Simulation summary

formula  symmetry  case  theory  remark  isotropic ⁶⁷Zn hyperfine coupling a [MHz]  axial ⁶⁷Zn hyperfine coupling b (A∥ = a + 2b) [MHz]
InGaZnO4  P2/m  interstitial F, Ga and Zn ordered in rows, charge +2, spin 3/2, about Cs symmetry, nucleus: Zn with 5 O at 1.95 to 2.24 Å, 4.98 Å from the atom with the most spin, mean of 2 alike  HSE06  the isotropic part lacks core polarization  -8.60  0.52